Na4U3MoN8 [R-3m] by r2SCAN shifted to the HSE06 gap → theoretical optical absorption onset relative to E_g 0.07 eV, photon energy at which the direct absorption coefficient reaches 10 μm⁻¹ 1.58 eV, 589 nm absorption coefficient due to k-conserving transitions 21 per μm, ideal solar conversion efficiency of a 0.5 micron thick PV cell without phonon-assisted absorption 29.3 %
rhombohedral RbK2Au3As2 [No. 166] by r2SCAN+rVV10 shifted to the HSE06 gap → theoretical optical absorption onset relative to E_g 0.02 eV, photon energy at which the direct absorption coefficient reaches 10 μm⁻¹ 2.05 eV, 589 nm absorption coefficient due to k-conserving transitions 12 per μm, ideal solar conversion efficiency of a 0.5 micron thick PV cell without phonon-assisted absorption 31.6 %
KNaCdO2 [C2/c] by r2SCAN shifted to the HSE06 gap → theoretical optical absorption onset relative to E_g 0.06 eV, photon energy at which the direct absorption coefficient reaches 10 μm⁻¹ 3.34 eV, 589 nm absorption coefficient due to k-conserving transitions 0.00 per μm, ideal solar conversion efficiency of a 0.5 micron thick PV cell without phonon-assisted absorption 10.4 %
monoclinic Ca2MnTaO6 [No. 14] by r2SCAN+U shifted to the HSE06 gap → theoretical optical absorption onset relative to E_g 0.57 eV, photon energy at which the direct absorption coefficient reaches 10 μm⁻¹ 4.15 eV, 589 nm absorption coefficient due to k-conserving transitions 0.00 per μm, ideal solar conversion efficiency of a 0.5 micron thick PV cell without phonon-assisted absorption 8.9 %
triclinic RbOsH2Br8 [No. 2] by r2SCAN+rVV10 shifted to the HSE06 gap → theoretical optical absorption onset relative to E_g 0.02 eV, photon energy at which the direct absorption coefficient reaches 10 μm⁻¹ 1.79 eV, 589 nm absorption coefficient due to k-conserving transitions 21 per μm, ideal solar conversion efficiency of a 0.5 micron thick PV cell without phonon-assisted absorption 29.3 %
Cs4AgI2Cl [P2/m] by r2SCAN+rVV10 shifted to the HSE06 gap → theoretical optical absorption onset relative to E_g 0.03 eV, photon energy at which the direct absorption coefficient reaches 10 μm⁻¹ 2.82 eV, 589 nm absorption coefficient due to k-conserving transitions 0.00 per μm, ideal solar conversion efficiency of a 0.5 micron thick PV cell without phonon-assisted absorption 9.2 %
trigonal TlPd2Se3 [No. 164] by r2SCAN shifted to the HSE06 gap → theoretical optical absorption onset relative to E_g 0.12 eV, photon energy at which the direct absorption coefficient reaches 10 μm⁻¹ 1.09 eV, 589 nm absorption coefficient due to k-conserving transitions 59 per μm, ideal solar conversion efficiency of a 0.5 micron thick PV cell without phonon-assisted absorption 16.1 %
PdTi2S6 [P-1] by r2SCAN+rVV10 shifted to the HSE06 gap → theoretical optical absorption onset relative to E_g 0.16 eV, photon energy at which the direct absorption coefficient reaches 10 μm⁻¹ 1.51 eV, 589 nm absorption coefficient due to k-conserving transitions 16 per μm, ideal solar conversion efficiency of a 0.5 micron thick PV cell without phonon-assisted absorption 27.1 %
monoclinic BiCuMgS3 [No. 11] by r2SCAN shifted to the HSE06 gap with spin–orbit coupling → theoretical optical absorption onset relative to E_g 0.00 eV, photon energy at which the direct absorption coefficient reaches 10 μm⁻¹ 1.48 eV, 589 nm absorption coefficient due to k-conserving transitions 22 per μm, ideal solar conversion efficiency of a 0.5 micron thick PV cell without phonon-assisted absorption 23.3 %
tetragonal AmIF [No. 129] by r2SCAN+rVV10 shifted to the HSE06 gap → theoretical optical absorption onset relative to E_g 0.16 eV, photon energy at which the direct absorption coefficient reaches 10 μm⁻¹ 3.12 eV, 589 nm absorption coefficient due to k-conserving transitions 0.00 per μm, ideal solar conversion efficiency of a 0.5 micron thick PV cell without phonon-assisted absorption 6.3 %
tetragonal KAg2AsO4 [No. 121] by r2SCAN shifted to the HSE06 gap → theoretical optical absorption onset relative to E_g 1.09 eV, photon energy at which the direct absorption coefficient reaches 10 μm⁻¹ 4.46 eV, 589 nm absorption coefficient due to k-conserving transitions 0.00 per μm, ideal solar conversion efficiency of a 0.5 micron thick PV cell without phonon-assisted absorption 3.4 %
orthorhombic Cd2At3Br [No. 25] by r2SCAN shifted to the HSE06 gap with spin–orbit coupling → theoretical optical absorption onset relative to E_g 0.10 eV, photon energy at which the direct absorption coefficient reaches 10 μm⁻¹ 2.64 eV, 589 nm absorption coefficient due to k-conserving transitions 4.9 per μm, ideal solar conversion efficiency of a 0.5 micron thick PV cell without phonon-assisted absorption 29.3 %
monoclinic Cs3Nd2ScTe6 [No. 12] by r2SCAN+rVV10 shifted to the HSE06 gap (remark: 4f levels left out) → theoretical optical absorption onset relative to E_g 0.73 eV, photon energy at which the direct absorption coefficient reaches 10 μm⁻¹ 2.61 eV, 589 nm absorption coefficient due to k-conserving transitions 0.00 per μm, ideal solar conversion efficiency of a 0.5 micron thick PV cell without phonon-assisted absorption 8.4 %
trigonal FrAg3O2 [No. 164] by r2SCAN+rVV10 shifted to the HSE06 gap → theoretical optical absorption onset relative to E_g 0.23 eV, photon energy at which the direct absorption coefficient reaches 10 μm⁻¹ 3.62 eV, 589 nm absorption coefficient due to k-conserving transitions 0.00 per μm, ideal solar conversion efficiency of a 0.5 micron thick PV cell without phonon-assisted absorption 7.1 %
rhombohedral TlDyS2 [No. 166] by r2SCAN+rVV10 shifted to the HSE06 gap (remark: 4f levels left out) → theoretical optical absorption onset relative to E_g 1.18 eV, photon energy at which the direct absorption coefficient reaches 10 μm⁻¹ 3.70 eV, 589 nm absorption coefficient due to k-conserving transitions 0.00 per μm, ideal solar conversion efficiency of a 0.5 micron thick PV cell without phonon-assisted absorption 1.5 %
Tl3MnIn3Br8 [R-3m] by r2SCAN+U+rVV10 shifted to the HSE06 gap → theoretical optical absorption onset relative to E_g 0.11 eV, photon energy at which the direct absorption coefficient reaches 10 μm⁻¹ 3.21 eV, 589 nm absorption coefficient due to k-conserving transitions 0.00 per μm, ideal solar conversion efficiency of a 0.5 micron thick PV cell without phonon-assisted absorption 12.1 %
monoclinic V2Ir2GeSi [No. 6] by r2SCAN shifted to the HSE06 gap → theoretical optical absorption onset relative to E_g 0.80 eV, photon energy at which the direct absorption coefficient reaches 10 μm⁻¹ 2.07 eV, 589 nm absorption coefficient due to k-conserving transitions 24 per μm, ideal solar conversion efficiency of a 0.5 micron thick PV cell without phonon-assisted absorption 13.5 %
aragonite-type europium(II) carbonate by r2SCAN shifted to the HSE06 gap → theoretical optical absorption onset relative to E_g 0.09 eV, photon energy at which the direct absorption coefficient reaches 10 μm⁻¹ 3.32 eV, 589 nm absorption coefficient due to k-conserving transitions 0.00 per μm, ideal solar conversion efficiency of a 0.5 micron thick PV cell without phonon-assisted absorption 9.5 %
monoclinic Sr3La3Zn2RuO12 [No. 8] by r2SCAN shifted to the HSE06 gap → theoretical optical absorption onset relative to E_g 0.43 eV, photon energy at which the direct absorption coefficient reaches 10 μm⁻¹ 3.63 eV, 589 nm absorption coefficient due to k-conserving transitions 0.39 per μm, ideal solar conversion efficiency of a 0.5 micron thick PV cell without phonon-assisted absorption 14.3 %
monoclinic K3NaAg2As2 [No. 6] by r2SCAN+rVV10 shifted to the HSE06 gap → theoretical optical absorption onset relative to E_g 0.45 eV, photon energy at which the direct absorption coefficient reaches 10 μm⁻¹ 2.19 eV, ideal solar conversion efficiency of a 0.5 micron thick PV cell without phonon-assisted absorption 17.5 %
orthorhombic PaGeV2O8 [No. 35] by r2SCAN+U shifted to the HSE06 gap → theoretical optical absorption onset relative to E_g 0.64 eV, photon energy at which the direct absorption coefficient reaches 10 μm⁻¹ 2.76 eV, 589 nm absorption coefficient due to k-conserving transitions 0.00 per μm, ideal solar conversion efficiency of a 0.5 micron thick PV cell without phonon-assisted absorption 6.5 %
orthorhombic SrNb2O4 [No. 57] by r2SCAN shifted to the HSE06 gap → theoretical optical absorption onset relative to E_g 0.55 eV, photon energy at which the direct absorption coefficient reaches 10 μm⁻¹ 2.54 eV, 589 nm absorption coefficient due to k-conserving transitions 0.00 per μm, ideal solar conversion efficiency of a 0.5 micron thick PV cell without phonon-assisted absorption 11.6 %
La2Cl5 [P21/m] by r2SCAN+rVV10 shifted to the HSE06 gap → theoretical optical absorption onset relative to E_g 0.12 eV, photon energy at which the direct absorption coefficient reaches 10 μm⁻¹ 1.70 eV, 589 nm absorption coefficient due to k-conserving transitions 5.8 per μm, ideal solar conversion efficiency of a 0.5 micron thick PV cell without phonon-assisted absorption 28.7 %
CsLiSiAs2 [Cmme] by r2SCAN+rVV10 shifted to the HSE06 gap → theoretical optical absorption onset relative to E_g 0.48 eV, photon energy at which the direct absorption coefficient reaches 10 μm⁻¹ 2.41 eV, 589 nm absorption coefficient due to k-conserving transitions 1.6 per μm, ideal solar conversion efficiency of a 0.5 micron thick PV cell without phonon-assisted absorption 21.9 %